compound; space group; case; theory; remark; result; expt.
trigonal ScGe2SbTe5; P3m1, No. 156; neutral Te vacancy (next to 3 Sc), calculated in a cell of 36 atoms; DFT-LDA; -; calculated gap between filled and empty levels 0.000 eV; -
monoclinic MgCd2Zn3O6; Cm, No. 8; neutral interstitial O, 36-atom cell, chemical potentials of the pure elements; GGA-PBE; -; formation energy 0.8 eV; -
hexagonal nickel(II) telluride; -; neutral Ni vacancy, calculated in a cell of 32 atoms; r²SCAN; -; density of states within about 0.4 eV of the Fermi level 0.580 states/eV per atom; -
orthorhombic Sn2S3Se; Ima2, No. 46; Sb at the Sn position (next to 5 S and 1 Se), 1/8 substitution; WC; doubtful: it includes the strain energy of another functional's geometry; substitution energy 0.9 eV; -
iridium (Ir); -; (110) facet, film 16.3 angstroms in thickness; MEAM (force field); -; surface energy 3.1 J/m²; -
tetragonal Ag4CaCdN2I2; I4/mmm, No. 139; -; PET-OMAD-S (machine-learned potential); -; formation energy 0.0 eV per atom; -
monoclinic LiAg2; P2/m, No. 10; -; DFT-LDA; -; density of states within about 0.4 eV of the Fermi level 0.266 states/eV per atom; -
hexagonal HfZrN2; P-6m2, No. 187; O at the N position, -1.2% equibiaxial strain parallel to (0001), O doping level 12.5%; DFT-LDA; -; density of states within about 0.4 eV of the Fermi level 0.284 states/eV per atom; -
silica (SiO2); -; (0001)-oriented slab, ~7 Å thick, outermost O replaced by S; GGA-PBE; -; ionization potential 7.1 eV; -
orthorhombic titanium monosilicide (TiSi); Cmmm, No. 65; (100) facet, film 3.7 angstroms in thickness; GGA-PBE; -; surface energy 1.6 J/m²; -
rhombohedral PbSnSSe; R3m, No. 160; -; GGA-PBEsol; -; "calculated widest gap near the Fermi level 0.283 eV; calculated gap between filled and empty levels 0.283 eV"; -
tetragonal Fe5Co4Ni(110); P4/mmm, No. 123; film 4.0 angstroms in thickness; GGA-PBEsol; doubtful; net magnetic moment 2.1 μB per atom; -
TaRhTe2S2; -; ultrathin sheet; RPBE; doubtful: it includes the strain energy of another functional's geometry; formation energy -0.6 eV per atom; -
Bi; -; (0001) film, about 8 Å thick, with Sn for the outermost Bi; HSE; doubtful: this k-mesh is coarse for a metal; work function 4.3 eV; -
B1 sodium iodide(110); -; film 11.3 angstroms in thickness; HSE; -; electron affinity 2.1 eV; NaI (Fm-3m): electron affinity 1.5 eV
silver (Ag); -; (001)-oriented slab, ~10 Å thick, outermost Ag replaced by Fe; DFT-LDA; -; "density of states within about 0.2 eV of the Fermi level 1.340 states/eV per atom; spin polarisation near the Fermi level -77.17 %; largest spin moment on one atom 3.057 μB"; -
hexagonal Mg2WB6; P6/mmm, No. 191; Cd at the Mg position, 1/8 substitution; GGA-PBEsol; -; "lattice constant a 3.017 Å; lattice constant c 10.60 Å; mean distance from the doped site to its 12 nearest neighbours 2.565 Å; change in volume per atom 1.478 %"; -
trigonal Zr3CN2(10-10); P-3m1, No. 164; film 11.3 angstroms in thickness; DFT-LDA; -; work function 3.9 eV; -
trigonal Cs2NaBr3(11-20); P-3m1, No. 164; film 4.7 angstroms in thickness; HSE06@PBE; -; calculated smallest direct gap 5.166 eV; -
LiAl3; -; (111)-oriented slab, thickness: approx. 12 Å; PBE+D3; -; work function 3.9 eV; -
rhombohedral Sn4C3Ge(11-20); R3m, No. 160; film 5.7 angstroms in thickness; PBE+D3(BJ); doubtful; density of states within about 0.2 eV of the Fermi level 0.190 states/eV per atom; -
In2TeS; -; ultrathin sheet; MACE-MPA-0 (machine-learned potential); -; energy of mixing from InS and InTe as such sheets 15.03 meV/atom; -
monoclinic SnGe2SiO8; Pm, No. 6; -; r²SCAN; -; volume 10 Å³ per atom; -
orthorhombic PtPdSi2; Pmc21, No. 26; -; DFT-LDA; doubtful: it includes the strain energy of another functional's geometry; formation energy -0.6 eV per atom; -